DFT results

| compound | symmetry | system | functional | remark | me* [m_0] |
|---|---|---|---|---|---|
| molybdenum ditelluride (MoTe2) | P-6m2 | 2D sheet, 2 layers | HSE06 | - | 0.46 |
| Ag3TeSe2SF | Cm | - | r2SCAN | - | 0.41 |
| SnZnCs2Te4 | I-42m | - | LDA | - | 0.42 |
| NaICl2 | P63/mmc | - | r2SCAN | - | 0.61 |
| SnNaF2Br | P21/m | - | PBEsol | doubtful | 0.64 |
| ZrHfSe6 | P-1 | - | r²SCAN+D3(BJ) | - | 0.42 |
| AlCl3 | R-3 | sheet, 4 layers | rVV10 | doubtful: the result may have an error that comes from the set-up or the analysis | 0.72 |
| potassium nickel trichloride (KNiCl3) | C2/m | - | r2SCAN | doubtful: the gap is so narrow that the bands may be inverted | 2.50 |